{"compound": "amorphous SiO2 of ordinary density, built by bond switching", "system": "one H2O molecule", "method": "rev-vdW-DF2 on r2SCAN+rVV10 geometries", "remark": "not checked against measurements; the glass is a bond-switching model; in some cells a lower path may be missing", "activation energy for permeation, from the gas phase to the top of the easiest path through the glass (median of 5 cells) [eV]": 0.22, "median diffusion activation energy E_D (5 cells, maximum along the most favourable pathway through the glass, measured from the most stable site) [eV]": 0.70}
{"compound": "Rh_2 on TiN(111) with the next N plane completely substituted by NH groups", "method": "r2SCAN+rVV10", "remark": "an idealized termination; this method missed its lab check; reactions weren't searched for, so a lower one may exist", "energy of the configuration with broken surface bonds relative to the lowest-energy intact one [eV]": -2.12}